## Ti₅Se₄ (110)/Cu (100), lattice match 4
r2SCAN+rVV10 results
ideal work of separation: 1.59 J/m^2
smallest cross-interface atomic separation: 2.40 Å
contact potential across the interface: -1.07 eV

## I41md NbAs(103) on C2/m Ni3Sn4(100)
r2SCAN+rVV10 results
smallest cross-interface atomic separation: 2.29 Å
contact potential across the interface: 0.443 eV